We ran HISS on In2Al3AsP4 [R3m] and found that its computed bandgap energy is 1.7 eV. We ran r2SCAN meta-GGA on Sn5SSe3Te [I4mm] and found that its formation energy per atom is -0.4 eV atom⁻¹.